Computed values

Sr₅SeS₃Te [No. 8] | DFT-HSE06 (remark: doubtful: it includes the strain energy of another functional's geometry) | energy relative to the composition-weighted average of Sr₅Se₄Te and Sr₅S₄Te in their I4/m forms: 3.122 meV per atom
AlNiPtCo₂Si [No. 24] | DFT (LDA) | volume per atom: 13.0 Å3/atom
Al₂CaTe₄ [No. 97] | PBEsol+D3(BJ) | volume per atom: 28.9 Å3/atom
Be3Zn3SeTe5 [P3m1] | DFT-r2SCAN | frequency of the lowest Γ-point optical mode (negative values denote imaginary frequencies): 31.59 cm-1 | direction-averaged lattice contribution to the thermal conductivity at 300 K: 13.56 W/mK | basal-plane (⊥ c) lattice thermal conductivity at T = 300 K: 15.93 W/mK | average κL at 300 K (isotopically pure): 14.41 W/mK
SrSi₂ [No. 129] | OFR2 | near-Fermi-level density of states (DOS, window half-width ≈ 0.2 eV): 0.547 states/eV per atom
SrThRbCsS₄ [No. 10] | DFT-r2SCAN | frequency of the lowest Γ-point optical mode (negative values denote imaginary frequencies): 49.26 cm-1
Tl₂Li₂STe₃ [No. 5] | DFT-PBEsol | hole effective mass (harmonic mean over directions): 0.214 mₑ | Voigt–Reuss–Hill shear modulus: 10.39 GPa | Young's modulus (Voigt–Reuss–Hill average): 27.56 GPa | isotropic Poisson ratio (VRH): 0.327 | longitudinal wave speed cL in a polycrystal: 2.658 km/s
TaKP₂ [No. 122] | LAK | volume per atom: 31.2 Å3/atom